DFT results

- Ni (Fm3̄m, cubic), bromine interstitial, ferromagnetic state, another low-lying configuration, 7-fold Ni-coordinated Br, offset by 1.52 Å from the nearest ideal Ni position: RPBE Br vibrational energy ħω (lowest of three modes, frozen host lattice) 27 meV, intermediate ħω of the three localized Br modes in a rigid host lattice 30 meV, vibrational quantum hν of Br in a rigid host (stiffest of three modes) 31 meV